Formula; Space group; System; Method; Remark; Result
wurtz-kesterite SnZnLi2S4; -; -; HSE06; -; lattice thermal conductivity in its best direction at 300 K by the Boltzmann equation in HSE06 8.86 W/(m K)
tetragonal GaBe2CuTe4; I-42m; temperature: 300; HSE06; -; "lattice thermal conductivity in its best direction at 300 K by the Boltzmann equation in HSE06 19.62 W/(m K); mean lattice thermal conductivity with one isotope of each element at 300 K by the Boltzmann equation in HSE06 19.73 W/(m K); share of the heat-carrying phonons' scattering that is by four-phonon collisions at 300 K by the Boltzmann equation in HSE06 10.8 %; free path beyond which half of the heat is carried at 300 K by the Boltzmann equation in HSE06 188.6 nm; lattice thermal conductivity along a at 300 K by the Boltzmann equation in HSE06 19.62 W/(m K); lattice thermal conductivity along b at 300 K by the Boltzmann equation in HSE06 19.62 W/(m K)"
ScAsS; Pnma; temperature: 300; HSE06; k-mesh untested; "lattice thermal conductivity in its best direction at 300 K by the Boltzmann equation in HSE06 7.57 W/(m K); mean lattice thermal conductivity with one isotope of each element at 300 K by the Boltzmann equation in HSE06 4.64 W/(m K); lattice thermal conductivity along a at 300 K by the Boltzmann equation in HSE06 4.19 W/(m K); lattice thermal conductivity along b at 300 K by the Boltzmann equation in HSE06 7.57 W/(m K); lattice thermal conductivity along c at 300 K by the Boltzmann equation in HSE06 2.09 W/(m K)"
orthorhombic BaSiN2; Cmce; temperature: 300; HSE06; -; "lattice thermal conductivity in its best direction at 300 K by the Boltzmann equation in HSE06 8.78 W/(m K); mean lattice thermal conductivity with one isotope of each element at 300 K by the Boltzmann equation in HSE06 6.83 W/(m K); share of the heat-carrying phonons' scattering that is by four-phonon collisions at 300 K by the Boltzmann equation in HSE06 6.0 %; free path beyond which half of the heat is carried at 300 K by the Boltzmann equation in HSE06 21.1 nm; lattice thermal conductivity along a at 300 K by the Boltzmann equation in HSE06 8.78 W/(m K); lattice thermal conductivity along b at 300 K by the Boltzmann equation in HSE06 3.15 W/(m K)"
wurtzite BP; -; -; HSE06; -; lattice thermal conductivity in its best direction at 300 K by the Boltzmann equation in HSE06 504.44 W/(m K)
Cs2Zn3S4; Ibam; -; HSE06; -; lattice thermal conductivity in its best direction at 300 K by the Boltzmann equation in HSE06 1.67 W/(m K)
orthorhombic Zr2LiN3; Cmcm; -; HSE06; -; lattice thermal conductivity in its best direction at 300 K by the Boltzmann equation in HSE06 20.99 W/(m K)
CuAl3As2Se2; P-4m2; -; HSE06; -; lattice thermal conductivity in its best direction at 300 K by the Boltzmann equation in HSE06 11.52 W/(m K)
monoclinic In3AsP2; Cc; -; HSE06; -; lattice thermal conductivity in its best direction at 300 K by the Boltzmann equation in HSE06 41.29 W/(m K)
Ruddlesden–Popper Sn2Ba3O7; -; temperature: 300; HSE06; -; "lattice thermal conductivity in its best direction at 300 K by the Boltzmann equation in HSE06 5.67 W/(m K); mean lattice thermal conductivity with one isotope of each element at 300 K by the Boltzmann equation in HSE06 4.77 W/(m K); share of the heat-carrying phonons' scattering that is by four-phonon collisions at 300 K by the Boltzmann equation in HSE06 10.5 %; free path beyond which half of the heat is carried at 300 K by the Boltzmann equation in HSE06 27.6 nm; lattice thermal conductivity along a at 300 K by the Boltzmann equation in HSE06 5.67 W/(m K); lattice thermal conductivity along b at 300 K by the Boltzmann equation in HSE06 5.67 W/(m K)"
BiMg2InN4; Pmn21; -; HSE06; -; lattice thermal conductivity in its best direction at 300 K by the Boltzmann equation in HSE06 58.68 W/(m K)
monoclinic Al2BeSiN4; Pc; temperature: 300, grain: 20; HSE06; -; "lattice thermal conductivity in its best direction at 300 K by the Boltzmann equation in HSE06 128.89 W/(m K); mean lattice thermal conductivity with one isotope of each element at 300 K by the Boltzmann equation in HSE06 120.69 W/(m K); share of the heat-carrying phonons' scattering that is by four-phonon collisions at 300 K by the Boltzmann equation in HSE06 1.5 %; free path beyond which half of the heat is carried at 300 K by the Boltzmann equation in HSE06 249.4 nm; lattice thermal conductivity along a at 300 K by the Boltzmann equation in HSE06 127.58 W/(m K); lattice thermal conductivity along b at 300 K by the Boltzmann equation in HSE06 106.15 W/(m K)"
hexagonal Bi2Si3O9; P63/m; -; HSE06; -; lattice thermal conductivity in its best direction at 300 K by the Boltzmann equation in HSE06 2.79 W/(m K)
orthorhombic Cr2SiO4; Fddd; temperature: 300; HSE06; without scattering by spins; "lattice thermal conductivity in its best direction at 300 K by the Boltzmann equation in HSE06 22.96 W/(m K); mean lattice thermal conductivity with one isotope of each element at 300 K by the Boltzmann equation in HSE06 14.81 W/(m K); lattice thermal conductivity along a at 300 K by the Boltzmann equation in HSE06 14.81 W/(m K); lattice thermal conductivity along b at 300 K by the Boltzmann equation in HSE06 6.39 W/(m K); lattice thermal conductivity along c at 300 K by the Boltzmann equation in HSE06 22.96 W/(m K)"
AgHg2AlTe4; I-42m; -; HSE06; -; lattice thermal conductivity in its best direction at 300 K by the Boltzmann equation in HSE06 1.22 W/(m K)
chalcopyrite AlAgTe2; -; temperature: 300; HSE06; -; "lattice thermal conductivity in its best direction at 300 K by the Boltzmann equation in HSE06 2.00 W/(m K); mean lattice thermal conductivity with one isotope of each element at 300 K by the Boltzmann equation in HSE06 1.97 W/(m K); share of the heat-carrying phonons' scattering that is by four-phonon collisions at 300 K by the Boltzmann equation in HSE06 22.0 %; free path beyond which half of the heat is carried at 300 K by the Boltzmann equation in HSE06 89.2 nm; lattice thermal conductivity along a at 300 K by the Boltzmann equation in HSE06 2.00 W/(m K); lattice thermal conductivity along b at 300 K by the Boltzmann equation in HSE06 2.00 W/(m K)"